[GGA-PBEsol] MnRh2Se4 (C2/m, monoclinic): density of states within about 0.2 eV of the Fermi level = 0.535 states/eV per atom, spin polarisation near the Fermi level = -21.88 %, largest spin moment on one atom = 3.652 μB
[r2SCAN meta-GGA] Fe3CoS6 (R-3, rhombohedral): density of states within about 0.2 eV of the Fermi level = 0.421 states/eV per atom, spin polarisation near the Fermi level = -66.28 %, largest spin moment on one atom = 1.153 μB
[WC] LiCu3 (Pm-3m, cubic), with the lattice vectors of AuCu3: density of states within about 0.2 eV of the Fermi level = 0.329 states/eV per atom, shear modulus (Hill average) = 26.55 GPa, Young's modulus (Hill average) = 68.81 GPa, elastic constant C11 = 71.02 GPa, elastic constant C12 = 48.79 GPa, elastic constant C44 = 46.92 GPa
[r2SCAN+rVV10] rhodium metal (R-3m, rhombohedral): density of states within about 0.2 eV of the Fermi level = 1.486 states/eV per atom, mean Fermi velocity = 4.108 10⁵ m/s
[mBEEF] W2ReSSe5 (Cm, monoclinic), under biaxial strain of -1.5% in the (001) plane: density of states within about 0.2 eV of the Fermi level = 0.395 states/eV per atom
[r2SCAN+rVV10] LuPt3Ge (P4mm, tetragonal): density of states within about 0.2 eV of the Fermi level = 0.350 states/eV per atom
[WC] tungsten dioxide (Fm-3m, cubic): density of states within about 0.2 eV of the Fermi level = 1.437 states/eV per atom, mean Fermi velocity = 2.123 10⁵ m/s, energy relative to the rutile structure = 461.6 meV/atom
[DFT-LDA] Mo3Au2 (I4/mmm, tetragonal): density of states within about 0.2 eV of the Fermi level = 0.739 states/eV per atom
[HSE06 hybrid DFT] RhAl3 (P63/mmc): density of states within about 0.2 eV of the Fermi level = 0.142 states/eV per atom
[MN15-L] Ba2IrO4 (I4/mmm, tetragonal), under biaxial strain of +1% in the (001) plane: density of states within about 0.2 eV of the Fermi level = 0.518 states/eV per atom
[PBEsol+SOC] CrCu2ZnN (P4/mmm, tetragonal), under biaxial strain of -3% in the (001) plane: density of states within about 0.2 eV of the Fermi level = 0.503 states/eV per atom, largest spin moment on one atom = 1.270 μB, largest orbital moment on one atom, in size = 0.008 μB
[GGA-PBEsol] Ca2Ir2Al (Immm, orthorhombic): density of states within about 0.2 eV of the Fermi level = 0.442 states/eV per atom
[HSE06 hybrid DFT] BaMn2Pb2 (I4/mmm, tetragonal): density of states within about 0.2 eV of the Fermi level = 0.167 states/eV per atom, largest spin moment on one atom = 4.398 μB
[r2SCAN meta-GGA] Ge4Si3C (R3m, rhombohedral), +3% (11-20) biaxial strain, out-of-plane dimension fixed: density of states within about 0.2 eV of the Fermi level = 0.056 states/eV per atom, energy relative to the unstrained cell = 22.79 meV/atom, mean in-plane stress, positive in tension = 6.072 GPa
[HISS] UCo4Sn (F-43m, cubic): density of states within about 0.2 eV of the Fermi level = 0.471 states/eV per atom
[r2SCAN meta-GGA] CoFePdNi (P2/m, monoclinic) (remark: doubtful: the cell isn't fully relaxed): density of states within about 0.2 eV of the Fermi level = 0.626 states/eV per atom, mean Fermi velocity = 4.093 10⁵ m/s, spin polarisation near the Fermi level = -58.33 %, shear modulus (Hill average) = 71.97 GPa, Young's modulus (Hill average) = 190.6 GPa, largest spin moment on one atom = 3.201 μB